Simulation summary

TaRe4C5 [No. 38] / r²SCAN / mass density 16.05 g/cm^3 / ΔE vs. competing phases 176 meV per atom / crystal binding energy relative to isolated atoms 7.64 eV/atom / density of states at the Fermi level 0.33 per eV per atom
Cu2Mg2CdNiV4O16 [No. 12] / r²SCAN+U / mass density 4.55 g/cm^3
Fe6Ta4O19 [P-31m] / r²SCAN / μ₀M (noncollinearity allowed) 0.00 T / net magnetic moment per magnetic atom with unconstrained spin directions 0.00 Bohr magnetons
FeB-type manganese monoboride [No. 62], (110) surface plane / r²SCAN / surface energy per unit area 2.82 J m-2
KAl2SbO6 [No. 10] / r²SCAN / ΔE_f -2.48 eV/atom
NbAsS5 [No. 2] / r²SCAN+rVV10 / mass density 3.41 g/cm^3 / ΔE vs. competing phases 61 meV per atom / crystal binding energy relative to isolated atoms 4.16 eV/atom
Ga4Ge3 [No. 115] / r²SCAN / ΔE_f 0.08 eV/atom
Ti3CrSn8 [No. 5], (001) surface plane / r²SCAN / surface energy per unit area 0.86 J m-2